{"compound": "In2Ga5As2Sb5", "space_group": "Imm2", "method": "r²SCAN", "unit cell dimension a [Å]": 4.321, "length of lattice vector b [Å]": 30.37, "lattice parameter c [Å]": 6.129}
{"compound": "(100) tetragonal Ni8In surface", "space_group": "I4/mmm, tetragonal", "system": "t_film = 7.6 Å", "method": "r²SCAN", "mean distance to the closest neighbouring atom [Å]": 2.384, "separation of the film's two opposite outermost atomic planes [Å]": 6.156, "shortest interatomic distance d_min [Å]": 2.318}
{"compound": "Ti4VN4", "space_group": "I4/m", "system": "(001) surface, 6.3 Å film", "method": "vdW-DF-C09", "magnetic moment per atom [μB/atom]": 0.1}
{"compound": "monoclinic In4Al4P5Sb3", "space_group": "Pm, monoclinic", "method": "GGA-PBEsol", "calculated energy gap between occupied and unoccupied states [eV]": 0.188}
{"compound": "monoclinic Sr2IrCd2", "space_group": "C2/m, monoclinic", "method": "GGA-PBEsol", "DOS within ~0.4 eV of E_F [states/eV per atom]": 0.504}
{"compound": "rhombohedral Ca2AuO2Cl", "space_group": "R-3m, rhombohedral", "method": "SevenNet-0 (machine-learned potential)", "elastic stiffness constant C44 [GPa]": 15.11, "Voigt-Reuss-Hill Poisson ratio ν_VRH": 0.346, "longitudinal sound velocity v_l (polycrystalline) [km s⁻¹]": 4.390, "transverse wave speed c_T in a polycrystalline solid [km s⁻¹]": 2.128, "θ_D^el [K]": 264.2}
{"compound": "(110) tetragonal RhCo surface", "space_group": "P4mm, tetragonal", "system": "t_film = 7.4 Å", "method": "HSE", "DOS within ~0.2 eV of E_F [states/eV per atom]": 0.371, "DOS spin polarization near E_F [%]": -30.49, "largest local magnetic moment (spin contribution) [μ_B]": 2.351}
{"compound": "monoclinic YSc2InN4", "space_group": "C2/m, monoclinic", "method": "SevenNet-0 (machine-learned potential)", "G_Hill [GPa]": 87.32, "Young's modulus E in the Hill approximation [GPa]": 223.5, "Voigt-Reuss-Hill Poisson ratio ν_VRH": 0.280, "longitudinal sound velocity v_l (polycrystalline) [km s⁻¹]": 7.062, "transverse wave speed c_T in a polycrystalline solid [km s⁻¹]": 3.905, "θ_D^el [K]": 555.6}
{"compound": "(100) monoclinic Pt2Au3Ag2 surface", "space_group": "C2/m, monoclinic", "system": "t_film = 9.5 Å", "method": "HSE03", "DOS within ~0.2 eV of E_F [states/eV per atom]": 0.312}
{"compound": "rhombohedral Ta3Nb3Co7", "space_group": "R3m, rhombohedral", "system": "tin on the tantalum site (16-fold site), substitution level 1/12", "method": "r2SCAN+SOC", "ΔE_sub [eV]": 0.4}
{"compound": "orthorhombic CaThBr6", "space_group": "Pmma, orthorhombic", "system": "2D sheet, layer number N = 1", "method": "HSEsol+SOC", "remark": "doubtful: a label or description may not fit the structure that was computed", "CBM depth below vacuum [eV]": 4.0}
{"compound": "(10-10) hexagonal Co3PtNi3 surface", "space_group": "P63/m, hexagonal", "system": "t_film = 11.5 Å", "method": "r²SCAN", "magnetic moment per atom [μB/atom]": 1.3}
{"compound": "tetragonal FeCo3", "space_group": "P4/nmm, tetragonal", "method": "r²SCAN", "DOS within ~0.4 eV of E_F [states/eV per atom]": 0.711, "DOS spin polarization near E_F [%]": -64.66, "largest local magnetic moment (spin contribution) [μ_B]": 3.005}
{"compound": "Ag2CuVTe4", "space_group": "P-42m", "system": "neutral Cu vacancy, 32-atom cell, from the pure elements", "method": "GGA-PBEsol", "remark": "doubtful", "defect formation energy [eV]": 0.6}
{"compound": "orthorhombic LiZnCl3", "space_group": "Cmc21, orthorhombic", "system": "2D sheet, 2L", "method": "HSE06+D3(BJ)", "calculated E_g (direct) [eV]": 6.152}
{"compound": "(100) orthorhombic CuGe2P3 surface", "space_group": "Imm2, orthorhombic", "system": "t_film = 7.6 Å", "method": "HSE", "calculated E_g (direct) [eV]": 0.408, "experiment": "bulk CuGe2P3 (E1, F-43m): optical gap = 0.9 eV (powder, 300 K, diffuse reflection)"}
{"compound": "orthorhombic TiMo2NbSe8", "space_group": "Pmm2, orthorhombic", "system": "chlorine on the selenium site (next to 1 Mo and 2 Ti), substitution level 1/16", "method": "r²SCAN", "DOS within ~0.4 eV of E_F [states/eV per atom]": 0.498}
{"compound": "monoclinic NbTeBr3", "space_group": "P2/c, monoclinic", "method": "LDA", "calculated maximum gap around the Fermi energy [eV]": 0.464, "calculated energy gap between occupied and unoccupied states [eV]": 0.464}
{"compound": "KHgC3N3S3", "space_group": "P21/m", "system": "Ge substituting for C (site 3 of 3), 1 in 12", "method": "HSE", "remark": "doubtful: the cell isn't fully relaxed", "calculated maximum gap around the Fermi energy [eV]": 2.612, "calculated energy gap between occupied and unoccupied states [eV]": 2.612}
{"compound": "tetragonal KTaO3", "space_group": "P4mm, tetragonal", "method": "GGA-PBEsol", "G_Hill [GPa]": 127.2, "Young's modulus E in the Hill approximation [GPa]": 315.2, "elastic stiffness constant C11 [GPa]": 453.2, "elastic stiffness constant C12 [GPa]": 77.39, "elastic stiffness constant C13 [GPa]": 81.15, "elastic stiffness constant C33 [GPa]": 427.4, "experiment": "KTaO3 (Pm-3m): shear modulus = 124 GPa, Young's modulus = 316 GPa"}
{"compound": "(11-20) trigonal SrCu2Se2 surface", "space_group": "P-3m1, trigonal", "system": "t_film = 8.2 Å", "method": "r²SCAN", "surface energy σ [J/m^2]": 0.4}
{"compound": "(110) tetragonal Nb5Mo4Al surface", "space_group": "P4/mmm, tetragonal", "system": "t_film = 6.9 Å", "method": "r²SCAN", "DOS within ~0.2 eV of E_F [states/eV per atom]": 0.957}
{"compound": "orthorhombic Y4AsTe3", "space_group": "Cmmm, orthorhombic", "system": "phosphorus on the arsenic site, substitution level 1/4", "method": "r²SCAN", "DOS within ~0.4 eV of E_F [states/eV per atom]": 0.426}
{"compound": "Ga2BP3", "space_group": "P3m1", "system": "(11-20) surface, 5.4 Å film", "method": "HISS", "CBM depth below vacuum [eV]": 5.1}